Calculated properties

GGA-PBEsol run on trigonal Y2GaN3 [#156] finished: static dielectric constant = 14.0